{"formula": "4H-silicon carbide", "case": "(Cᵢ–Hᵢ) defect complex, 4H polytype, charge 0, spin 1/2, about Cs symmetry, nucleus: C with 1 C at 1.40 Å and 2 Si at 1.77 to 1.78 Å, part of the defect and with the most spin", "xc": "HSE06", "isotropic ¹³C hyperfine coupling constant [MHz]": 45.7, "dipolar part of the ¹³C hyperfine interaction, (A∥ − A_iso)/2 [MHz]": 55.3, "Voronoi spin population of the atom [electrons]": 0.590, "Ns↑ − Ns↓ in the atom's PAW sphere [electrons]": 0.016, "p-projected spin magnetization within the atom's PAW sphere [electrons]": 0.301}